First-principles data

| crystal | symmetry | case | functional | WF [eV] |
|---|---|---|---|---|
| Zr2TaTe6 | No. 12 | two-dimensional structure, 2 layers | DFT-LDA | 4.8 |
| SrScPt2Ga2 | No. 164 | (11-20) surface, 8.8 Å film | HSE06 hybrid DFT | 3.6 |